Computed values

With r2SCAN+D3(BJ), we obtain for a two-dimensional crystal of InSb2Se in No. 160 (2 layers) (remark: doubtful) a work function of 5.32 eV. Calculations on CaIn2Ir4Sn4 in No. 121 with DFT-HSE06 (remark: doubtful: the gap is so narrow that the bands may be crossed or inverted) yield a calculated band gap of 0.11 eV.